DFT (PBEsol) run on Al2BiSbTi8 [P-1] finished: ΔH_f = -0.31 eV/atom
r2SCAN meta-GGA run on BaCaPBr [R3m] (remark: without LO-TO splitting) finished: highest optical phonon frequency at Γ = 246 cm⁻¹
HSE06 hybrid DFT run on CuInO8W2 [C2/c] finished: calculated band gap E_g = 2.14 eV
HSE06 hybrid DFT run on CsNaCdSe2 [I-4m2] finished: calculated min. direct gap = 2.241 eV
DFT (PBEsol) run on CdSn4Te5 [I4] (remark: without LO-TO splitting) finished: highest optical phonon frequency at Γ = 111 cm⁻¹
r2SCAN meta-GGA run on BaSe3Si [C2/m] finished: electron effective mass = 0.73 mₑ
MACE-MPA-0 (machine-learned potential) run on AcLuSe3 [Cmcm] finished: B_0 = 56 GPa
DFT (PBEsol) run on ordered Cs0.5Rb0.5CaSb [P4mm] finished: frequency of the lowest Γ-point optical mode (negative values denote imaginary frequencies) = 45.68 cm⁻¹, average ε_∞ = 6.338, orientationally averaged refractive index in the long-wavelength limit = 2.518, optical birefringence (extraordinary minus ordinary) = -0.127
DFT (PBEsol) run on CuNb2Zr2 [I4/mmm] finished: density of electronic states g(E) within roughly 0.2 eV on either side of the Fermi level = 1.113 states/eV per atom, Hill shear modulus = 39.46 GPa, Young's modulus E in the Hill approximation = 107.8 GPa, elastic constant C11 = 205.5 GPa, elastic constant C12 = 106.7 GPa, elastic constant C13 = 110.0 GPa
M05-2X run on HgInGaTe4 [I-4] finished: calculated min. direct gap = 3.745 eV
HSE06 hybrid DFT run on 2H-tungsten diselenide finished: calculated band gap E_g = 1.49 eV [lab value: band gap = 1.2 eV (2H, bulk, indirect)]
HSE06 hybrid DFT run on ordered MgS0.5Se0.5 [I41/amd], at 2 GPa finished: calculated band gap E_g = 3.27 eV